First-principles data

[r2SCAN meta-GGA] YAuSi (P-6m2): CIE L* = 73, CIELAB red-green coordinate a* = 5, color parameter b* = 27, CIELAB chroma = 27
[r2SCAN meta-GGA] rhombohedral Zr3Ir4 (R-3, no. 148): CIE L* = 77, CIELAB red-green coordinate a* = 1, color parameter b* = 3, CIELAB chroma = 4
[r2SCAN meta-GGA] CaAuIn3 (I4mm): CIE L* = 83, CIELAB red-green coordinate a* = -2, color parameter b* = 0.00, CIELAB chroma = 2
[r2SCAN meta-GGA] Pd4Au3Sn2 (C2/m): CIE L* = 77, CIELAB red-green coordinate a* = 4, color parameter b* = 5, CIELAB chroma = 6
[r2SCAN meta-GGA] hexagonal Mo4InGaC2 (P-6m2, no. 187): CIE L* = 72, CIELAB red-green coordinate a* = 7, color parameter b* = -4, CIELAB chroma = 8
[r2SCAN+rVV10] CuZn2SnSe4 (I-42m): CIE L* = 55, CIELAB red-green coordinate a* = 1, color parameter b* = -6, CIELAB chroma = 6
[r2SCAN meta-GGA] VCo7 (P-6m2): CIE L* = 85, CIELAB red-green coordinate a* = 0.00, color parameter b* = -3, CIELAB chroma = 3
[r2SCAN meta-GGA] YRh2Sb (P21/m): CIE L* = 74, CIELAB red-green coordinate a* = 0.00, color parameter b* = 2, CIELAB chroma = 2
[r2SCAN meta-GGA] tetragonal La2Pt4CuAl3 (P-4m2, no. 115): CIE L* = 77, CIELAB red-green coordinate a* = 6, color parameter b* = 0.00, CIELAB chroma = 6
[r2SCAN meta-GGA] orthorhombic Nb12In3Si (Pmmm, no. 47): CIE L* = 80, CIELAB red-green coordinate a* = 2, color parameter b* = 1, CIELAB chroma = 3
[r2SCAN meta-GGA] La3Rh2Cu2Si4 (Immm): CIE L* = 74, CIELAB red-green coordinate a* = 3, color parameter b* = 3, CIELAB chroma = 4
[r2SCAN meta-GGA] Al2CrS4 (Fd-3m): CIE L* = 50, CIELAB red-green coordinate a* = -7, color parameter b* = -2, CIELAB chroma = 7
[r2SCAN meta-GGA] tetragonal HfNiRh2 (P4/mmm, no. 123): CIE L* = 76, CIELAB red-green coordinate a* = -2, color parameter b* = -8, CIELAB chroma = 8
[r2SCAN meta-GGA] Mn2NiAuN (P4/mmm): CIE L* = 76, CIELAB red-green coordinate a* = -6, color parameter b* = 4, CIELAB chroma = 7
[r2SCAN meta-GGA] tetragonal Y2Au3InAl4 (P-4m2, no. 115): CIE L* = 75, CIELAB red-green coordinate a* = -3, color parameter b* = 0.00, CIELAB chroma = 3
[r2SCAN meta-GGA] tetragonal BaIn2Ga2 (I4/mmm, no. 139): CIE L* = 80, CIELAB red-green coordinate a* = 1, color parameter b* = -2, CIELAB chroma = 2
[r2SCAN meta-GGA] PdGa12Al6 (R-3): CIE L* = 91, CIELAB red-green coordinate a* = 0.00, color parameter b* = 1, CIELAB chroma = 1
[r2SCAN meta-GGA] La2YAu2 (P4/mbm): CIE L* = 81, CIELAB red-green coordinate a* = 2, color parameter b* = 4, CIELAB chroma = 4
[r2SCAN meta-GGA] orthorhombic MgNiIn (Pnma, no. 62): CIE L* = 77, CIELAB red-green coordinate a* = 5, color parameter b* = 8, CIELAB chroma = 10
[r2SCAN meta-GGA] rhombohedral Zr2Ti3Ir (R-3m, no. 166): CIE L* = 81, CIELAB red-green coordinate a* = 0.00, color parameter b* = 4, CIELAB chroma = 4
[r2SCAN meta-GGA] tetragonal La2YZnO (P4/mmm, no. 123): CIE L* = 83, CIELAB red-green coordinate a* = -2, color parameter b* = 3, CIELAB chroma = 4
[r2SCAN meta-GGA] tetragonal Cu4AgAu3 (I4/mmm, no. 139): CIE L* = 85, CIELAB red-green coordinate a* = 2, color parameter b* = 11, CIELAB chroma = 11
[r2SCAN meta-GGA] tetragonal Hf2MnAl (P4/mmm, no. 123): CIE L* = 79, CIELAB red-green coordinate a* = 0.00, color parameter b* = -4, CIELAB chroma = 4
[r2SCAN meta-GGA] monoclinic Cu3SbS2 (C2/m, no. 12): CIE L* = 67, CIELAB red-green coordinate a* = 2, color parameter b* = 5, CIELAB chroma = 6
[r2SCAN meta-GGA] hexagonal Y3Pt2AgIn3 (P-62m, no. 189): CIE L* = 78, CIELAB red-green coordinate a* = -1, color parameter b* = 6, CIELAB chroma = 6
[r2SCAN meta-GGA] orthorhombic Y6ZnGa2 (Immm, no. 71): CIE L* = 77, CIELAB red-green coordinate a* = 0.00, color parameter b* = 4, CIELAB chroma = 4
[r2SCAN+rVV10] orthorhombic Nb2NiSeS4 (Cmcm, no. 63): CIE L* = 69, CIELAB red-green coordinate a* = 3, color parameter b* = 3, CIELAB chroma = 4
[r2SCAN meta-GGA] Chevrel phase HoMo6Se8: CIE L* = 72, CIELAB red-green coordinate a* = 1, color parameter b* = 2, CIELAB chroma = 2
[r2SCAN meta-GGA] tetragonal Ni2Pt2GeSi (P4mm, no. 99): CIE L* = 76, CIELAB red-green coordinate a* = 1, color parameter b* = 5, CIELAB chroma = 5
[r2SCAN meta-GGA] trigonal SrPtRuO6 (P312, no. 149): CIE L* = 45, CIELAB red-green coordinate a* = 2, color parameter b* = -9, CIELAB chroma = 9
[r2SCAN meta-GGA] hexagonal Ti2N2S (P6_3/mmc, no. 194): CIE L* = 71, CIELAB red-green coordinate a* = 0.00, color parameter b* = -1, CIELAB chroma = 1
[r2SCAN meta-GGA] Sc2Fe3Co (P63/mmc): CIE L* = 78, CIELAB red-green coordinate a* = 3, color parameter b* = 0.00, CIELAB chroma = 3